Calculated properties

revPBE predicts that a nanosheet of V2O5 (vanadium pentoxide) (in-plane εxx = εyy = +1.5%) has an electron affinity of 6.87 eV.
DFT-PBEsol gives a nanosheet of CrPSe4 (in-plane εxx = εyy = +1.5%) an electron affinity of 5.17 eV.
DFT-PBEsol gives a nanosheet of GeSSe7Sn3 (in-plane εxx = εyy = +2%) (remark: doubtful) an electron affinity of 5.56 eV.
PW91 predicts that a nanosheet of AsScSe2Te (remark: doubtful) has an electron affinity of 4.36 eV.
DFT-PBEsol predicts that a nanosheet of tin zirconium selenide (Sn2ZrSe6) has an electron affinity of 5.60 eV.
rSCAN predicts that a nanosheet of MoO3 (molybdenum trioxide) (in-plane εxx = εyy = +3%) has an electron affinity of 6.74 eV.
DFT (LDA) predicts that a sheet of MoSeTe (-1.2% biaxial strain in its plane) (remark: doubtful) has an electron affinity of 4.38 eV.
vdW-DF2 predicts that a nanosheet of Pt2Se3Te (remark: doubtful) has an electron affinity of 5.21 eV.
DFT-r2SCAN gives a sheet of InGaSe3 (remark: doubtful) an electron affinity of 5.70 eV.
r2SCAN+D4 predicts that a nanosheet of Sb2Se2Te (uniaxial strain of +2.25% in the sheet plane, transverse to the shortest primitive vector) has an electron affinity of 4.82 eV.
DFT (LDA) gives a nanosheet of SbI3 (antimony triiodide) an electron affinity of 4.08 eV.
DFT-PBE gives a sheet of Mo3WS8 (+0.8% biaxial strain in its plane) an electron affinity of 4.30 eV.